Computed values

compound & symmetry & functional & remark & reciprocal of the direction-averaged inverse hole effective mass [m_e] \\
\hline
monoclinic Sn$_4$SSe$_3$ & Pm & vdW-DF2 & doubtful & 0.536 \\
trigonal Cd$_3$ZnSe$_4$ & P3m1 & GGA-PBEsol & - & 0.145 \\